Simulation summary

With ωB97M-V/SMD//B3LYP-D4, we obtain for the fourth transition state in the aqueous cleavage of the Si-N bond of Si(NH2)F2-N(SiH3)2 (a cluster model of silicon nitride) by two HF (3 further explicit waters, etchant at 1 mol/L, its parts already together, associative path; at this point: Si-N breaks) a Si-N Wiberg bond order (bond to the leaving group) of 0.04, an intrinsic atomic orbital charge on the central Si of 2.05 e and an intrinsic atomic orbital charge on the leaving N of -1.19 e.

Calculations on Al_Ge in a puckered GeSe single layer without substrate with HSE06 (remark: not checked against measurements) yield a formation energy when neutral (from fcc Al and diamond-structure Ge) of -0.60 eV.

With rev-vdW-DF2, we obtain for an ordered monolayer of the phosphonic acid C6H6F9O3P (R-PO(OH)2 → RPO3H* + ½ H2, R = 1H,1H,2H,2H-perfluorohexyl) on bare Pt(111) surface (3 molecules per square nanometre, with 1 in the computational cell) (remark: this kind of calculation missed its lab check; such changes were mostly too negative) a change in work function on coating of -0.15 eV.

Calculations on an ordered monolayer of the alkyne C10H18 (R-C≡CH → RCC* + ½ H2, R = octyl) on bare Ag(111) surface (4.63 molecules per square nanometre, with 1 in the computational cell) with r²SCAN+rVV10 on rev-vdW-DF2 geometries (remark: not checked against measurements) yield a reaction energy per molecule (from the uncoated surface and the gas, negative if favourable) of -0.85 eV and a work function of the uncoated surface of 4.53 eV.

With r2SCAN, we obtain for the (C_O–Ta_Hf) defect complex in HfZrO₄ (hafnium zirconate) (space group Pc) (polar orthorhombic phase, Hf and Zr in alternate (001) planes, charge +3, at a 3-fold site of O, C1 symmetry, local vibrational mode: the only one) a share of the mode's kinetic energy (on the defect's C) of 0.81, a share of the mode's kinetic energy (on an O 1.49 Å from the defect's C) of 0.09 and a share of the mode's kinetic energy (on an O 1.51 Å from the defect's C) of 0.05.

With HISS + transition-state theory with r²SCAN prefactors, we obtain for interstitial H in amorphous InGaZnO4 (cooled at 270 K/ps) (168-atom sample no. 3) (remark: a learned potential made the glass; the activation energy is too high, to judge by measurements) a log10 of the diffusivity's Arrhenius prefactor in cm²/s (charge +1, 100 to 400 °C) of -1.0.

Calculations on outward diffusion of F at the Ni/Si-terminated NiSi(010) surface (axes b < a < c, the most weakly bound atom of an adsorbed layer of 5.2 F atoms/nm² (3 per cell), with the others left on the surface, from its most stable site 2.15 to 4.3 Å deep to that up to 2.15 Å deep) with BEEF-vdW on rescaled rev-vdW-DF2 geometries (remark: not checked against measurements; a whole plane shifted sideways, so it may depend on the slab's size) yield an overall barrier (without zero-point energy) of 0.84 eV.

With PBEsol on HSE06 geometries, we obtain for Ge on Al's site next to Zn on Al's site in wurtzite AlN (space group P63mc) (charge +1, spin 1/2, about C1 symmetry, nucleus: Zn with 4 N at 1.95 to 2.22 Å, part of the defect, 2.22 Å from the atom with the most spin) a quadrupole coupling eQVzz/h of ⁶⁷Zn of 44.9 MHz and a net spin on the atom (in its Voronoi cell) of 0.058 electrons.

Calculations on a shorted capacitor of polar (Pca21) Hf0.5Zr0.5O2 (001) between Si-ended CoSi2(001) electrodes (8 cation planes thick, ordered alloy, fluorite-type CoSi2 strained to fit the film, abrupt single-domain model, polarization counted from cubic fluorite, with 1/2 H added for each outermost cation at its top interface, at the bottom electrode) with PBEsol with a finer k-mesh on r²SCAN+rVV10 geometries (remark: the same calculation in r2SCAN+rVV10 missed its lab check; the electrode is strained by up to 5.1%; includes any change in the interface's bonding) yield a change in the electron barrier on polarization switching (pointing away from the electrode minus toward it) of -0.08 eV.

Calculations on solid Fe(hfac)2 (molecular crystal, space group C2/c, 4 formula units per primitive cell, an ordered model of a disordered crystal) with rev-vdW-DF2 yield a density of 2.125 g/cm³ and a lattice constant along the unique axis of 7.512 Å.

With HISS, we obtain for an O dangling bond (backed by one Al) with added H near the interface of amorphous Al2O3 on monolayer WSe2 (1.0 Å into the amorphous Al2O3 from interface 2) (remark: one site in one model; a nearby site is lower; a lower state of another sort isn't counted; includes a wider rearrangement of the stack; the defect moves or rebonds away from this site; a lower structure may be missing; not checked against measurements) a binding energy (positive if bound) relative to a free H atom (Fermi level at the VBM of monolayer WSe2) of 4.94 eV, a binding energy (positive if bound) relative to a free H atom (Fermi level at mid-gap of monolayer WSe2) of 4.04 eV and a binding energy (positive if bound) relative to a free H atom (Fermi level at the CBM of monolayer WSe2) of 3.13 eV.

Calculations on a Zn atom (bonded to 4 O; 3.81 Å from the defect) at an O vacancy holding one H (charge +1; as H on metal; the missing O was bonded to 1 In and 3 Zn; nearest metals In at 1.8 Å, Zn at 2.1 Å, Zn at 2.3 Å, Zn at 3.1 Å and Zn at 3.3 Å) in a-In-Zn-O (cation ratio In:Zn = 1:1) with r2SCAN (remark: such values missed their lab check; a learned potential made the glass; includes a lasting rearrangement of the glass) yield a quadrupole coupling C_Q of ⁶⁷Zn of -13.5 MHz and a field-gradient asymmetry η of 0.79.